## LaCoGe (P4/nmm, No. 129)
PBE results
total magnetic moment per atom: 0.14 μ_B/atom

## YCo<sub>2</sub>In (Pmma, No. 51)
r2SCAN results
total magnetic moment per atom: 0.00 μ_B/atom

## AgFeO<sub>3</sub> (Pm-3m, No. 221)
r2SCAN results
total magnetic moment per atom: 0.87 μ_B/atom

## RbNbV<sub>2</sub>O<sub>8</sub> (Pnma, No. 62)
r2SCAN+rVV10 results
total magnetic moment per atom: 0.00 μ_B/atom

## CsCoCrSe3 (Cmcm)
r2SCAN+rVV10 results
total magnetic moment per atom: 0.00 μ_B/atom

## KNaS (P-62m)
r2SCAN results
total magnetic moment per atom: 0.00 μ_B/atom

## HoScO<sub>2</sub>Cl<sub>2</sub> (P2<sub>1</sub>/m, No. 11)
r2SCAN+rVV10 results
remark: 4f moments left out
total magnetic moment per atom: 0.00 μ_B/atom

## Rb<sub>2</sub>ZrF<sub>6</sub> (P-3m1, No. 164)
PBE results
total magnetic moment per atom: 0.00 μ_B/atom

## ScTh2PS4 (Pbam)
r2SCAN results
total magnetic moment per atom: 0.00 μ_B/atom

## Li3Rh4Ga (Im-3m)
r2SCAN results
total magnetic moment per atom: 0.05 μ_B/atom

## Ba<sub>2</sub>Ca<sub>3</sub>Y<sub>4</sub>O<sub>11</sub> (C2/m, No. 12)
PBE results
total magnetic moment per atom: 0.00 μ_B/atom

## LiNi2FeO4 (I4/mmm)
r2SCAN+U results
total magnetic moment per atom: 0.00 μ_B/atom

## MnFe<sub>3</sub>N<sub>4</sub> (I-42m, No. 121)
r2SCAN results
total magnetic moment per atom: 0.10 μ_B/atom

## FeO<sub>2</sub> (C2/m, No. 12)
r2SCAN+U results
total magnetic moment per atom: 0.00 μ_B/atom

## EuMg<sub>2</sub>Al<sub>2</sub>N<sub>4</sub> (Cm, No. 8)
r2SCAN results
total magnetic moment per atom: 0.78 μ_B/atom

## Nb<sub>3</sub>Co<sub>4</sub>Si<sub>4</sub> (Immm, No. 71)
PBE results
total magnetic moment per atom: 0.00 μ_B/atom

## Mn<sub>3</sub>CrO<sub>8</sub> (P1, No. 1)
r2SCAN+U results
total magnetic moment per atom: 0.00 μ_B/atom

## BaGeN<sub>2</sub> (Cmce, No. 64)
r2SCAN results
total magnetic moment per atom: 0.00 μ_B/atom

## Cs<sub>2</sub>Sr<sub>2</sub>Co<sub>2</sub>O<sub>7</sub> (P-31m, No. 162)
r2SCAN+U results
total magnetic moment per atom: 0.00 μ_B/atom

## Pa<sub>2</sub>RuSi<sub>3</sub> (P6/mmm, No. 191)
r2SCAN results
total magnetic moment per atom: 0.00 μ_B/atom

## Cs<sub>3</sub>YBr<sub>6</sub> (P2<sub>1</sub>/c, No. 14)
r2SCAN+rVV10 results
total magnetic moment per atom: 0.00 μ_B/atom

## Fe3Cr2O7F7 (P-1)
PBE results
total magnetic moment per atom: 0.00 μ_B/atom

## Li<sub>3</sub>Ni<sub>2</sub>OsO<sub>6</sub> (C2/m, No. 12)
r2SCAN results
total magnetic moment per atom: 0.00 μ_B/atom

## LaZrSbO<sub>6</sub> (P6<sub>3</sub>22, No. 182)
r2SCAN results
total magnetic moment per atom: 0.00 μ_B/atom